Computed values

We ran r²SCAN on Sn₃As₂S₆ (101̄1) [P3̄, No. 147] (film thickness 8.8 Å) and found that its CBM depth below vacuum is 3.56 eV.
We ran HSE on Ag₂CuInSe₄ (100) [I4̄2m, No. 121] (film thickness 14.2 Å) (remark: doubtful: this k-mesh is coarse for a metal) and found that its E_vac − E_F is 5.72 eV.